DFT results

Task: estimate the PBEsol result for Co in Fm-3m, #225 (two-up, two-down spin sequence).
Answer: mean distance to the nearest neighbour 2.447 Å

Q: What does r2SCAN+D3(BJ) give for Hf3ZrS5Te3 in P3m1 (+2.4% biaxial strain in the (0001) plane, other dimensions held)?
A: The mean distance to the nearest neighbour is 2.646 Å, the shortest distance from S to its first shell of neighbours is 2.546 Å and the longest distance from S to its first shell of neighbours is 2.585 Å.

Q: What does r2SCAN give for NiAs-type CrS in P63/mmc (on the lattice of NbS)?
A: The mean distance to the nearest neighbour is 2.522 Å and the mean distance from the Cr site to its 6 nearest neighbours is 2.522 Å.

Q: What does r2SCAN give for In3Se2S in Immm, #71 (using the Sc3Se2S cell parameters)?
A: The mean distance to the nearest neighbour is 2.663 Å and the mean distance from the In site to its 6 nearest neighbours is 2.697 Å.